Calculated properties

Within r2SCAN, Zn₄Au (I4/m, tetragonal) is found to have a G of 20.8 GPa, a modulus of elasticity in tension of 58.7 GPa, a Poisson's ratio of 0.41, a density of 10.4 g/cc, a B of 110 GPa and a universal anisotropic index of 0.58.

Al₂Zn₁₅Sr₂ (R3̄m, rhombohedral) was studied in r2SCAN, where its 4d-projected local density of states at the Fermi level per eV per strontium atom equals 0.47, its 3d-projected local density of states at the Fermi level per eV per zinc atom equals 0.005 and its 3p-projected local density of states at the Fermi level per eV per aluminum atom equals 0.20.